Calculated properties

SnSi2Ge3 (space group P3m1), -0.5% uniaxial strain along [0001] by DFT-LDA → strain energy per atom 0.256 meV atom⁻¹, uniaxial stress (+ tensile, − compressive) -0.722 GPa
Zn3Ge3P4F4 (space group Imm2) by PBE+D3 → calculated bandgap energy 0.00 eV
t-HfO2, +2% uniaxial strain along [001] by DFT-LDA → strain energy per atom 4.240 meV atom⁻¹, uniaxial stress (+ tensile, − compressive) 6.499 GPa
Sc2InN3 (space group P-3m1) by GW (G0W0 from PBEsol) → calculated minimum direct band gap 3.131 eV
InGaAsSb (space group Pmm2) by r²SCAN → cell volume per atom 28.7 Å^3/atom
Pb2SnTi3O9 (space group P-3m1) by r2SCAN+rVV10 (remark: doubtful) → effective mass of electrons 0.70 mₑ
ordered In1.5Al0.5O3 (space group R3) by MACE-MPA-0 (machine-learned potential) → c44 71.91 GPa
ordered Sn0.5Ge0.5S2 (space group P-421m) by r²SCAN → formation energy from the elements -0.18 eV per atom
Ga3ScO6 (space group Cm), -3.6% biaxial strain in the (001) plane, other dimensions held by GGA-PBE → calculated bandgap energy 2.92 eV
TlBPAs (space group R3m) by PET-OMAD-S (machine-learned potential) → cell volume per atom 19.7 Å^3/atom
Ca2ZrSnO6 (space group I4/m) by r²SCAN → cell volume per atom 12.9 Å^3/atom
ordered Ge0.875Si0.125C (space group P3m1), -1.6% biaxial strain in the (0001) plane by rev-vdW-DF2 → cell volume per atom 12.5 Å^3/atom
BaSrPb2O6 (space group Imm2), +1.5% shear strain between [100] and [010] by GGA-PBEsol → ⟨dNN⟩ 2.253 Å, shortest bond length from O to its first coordination sphere 2.168 Å, distance from oxygen to the furthest atom in its first coordination sphere 2.194 Å
GaAlO3 (space group R3m), +2% biaxial strain in the (0001) plane by GGA-PBEsol → mh* (harmonic average over directions) 0.711 mₑ, strain energy per atom 11.19 meV atom⁻¹, half-trace of the in-plane stress tensor (compression negative) 9.175 GPa
MgZn5Se3Te3 (space group P3m1), +2.25% shear strain between [11-20] and [0001] by GGA-PBEsol → effective mass of electrons 0.12 mₑ
RuNiBr6, freestanding sheet, on the lattice of RuNiCl6 by GGA-PBEsol → ⟨dNN⟩ 2.387 Å, vertical height h between the lowest and highest atoms 2.846 Å, avg. NN distance at the Br site (2 neighbors) 2.410 Å
MgSnO2 (space group P4mm) by PBE+D3(BJ) → cell volume per atom 17.2 Å^3/atom
ZrTi2Si2Ge (space group Cmmm), at 10 GPa by GGA-PBE → a 3.695 Å, unit-cell parameter b 4.347 Å, unit cell dimension c 11.30 Å, ρ 5.777 g/cm3, ⟨dNN⟩ 2.595 Å, shortest bond length from Zr to its first coordination sphere 2.727 Å
SrNbAsS6 (space group P312) by SevenNet-0 (machine-learned potential) → cell volume per atom 24.9 Å^3/atom
CrPt2CoO4 (space group C2/m), -0.75% biaxial strain in the (001) plane by GGA-PBEsol → calculated bandgap energy 0.00 eV
W2MoSi6 (space group C222), +1.5% biaxial strain in the (001) plane by MACE-MPA-0 (machine-learned potential) → cell volume per atom 13.7 Å^3/atom
BiSbTe3 (space group R3m) by PBE+D3 → lowest ω_opt(Γ) (< 0 if imaginary) 46.29 cm⁻¹
Fe3Pd2 (space group I4/mmm) by TPSS → net spin moment 1.75 Bohr magnetons per atom
Ag2CuIn (space group P4/mmm) by TPSS (remark: doubtful: it includes the strain energy of another functional's geometry) → formation energy from the elements 0.03 eV per atom